Computed values

Formula & Symmetry & Functional & Volume per atom [Å³ per atom] \\
\hline
K$_{6}$Cd$_{3}$O & C2/m & LDA & 34.4 \\
Ga$_{2}$B$_{2}$AsBi$_{3}$ & C2 & r²SCAN & 23.6 \\